Formula	Space group	Theory	States at the Fermi level [per eV per atom]
AgPt3	R-3m	DFT (r2SCAN)	1.01